formula; case; theory; remark; result
transition state for N diffusion into Rh(100); N overlayer of 10.4 nm⁻² (6/cell), least-bound adatom between its lowest-energy sites at depth ≤ 2.15 Å and at 2.15–4.3 Å, the rest remaining on the surface; rev-vdW-DF2; a whole plane shifted sideways, so it may depend on the slab's size; "maximum displacement of a substrate atom due to all N atoms in the supercell 1.26 Å; E_strain of the host lattice (whole cell, due to all N atoms) 5.15 eV"
H occupying an interstitial site under the (131) surface of TiSi₂ in the C54 structure with mixed Si/Ti termination; axes a < b < c, 1.4 H atoms/nm², most stable site at most 2.15 Å below the surface; rev-vdW-DF2; -; "maximum host-atom displacement 0.53 Å; E_strain(host) 0.38 eV"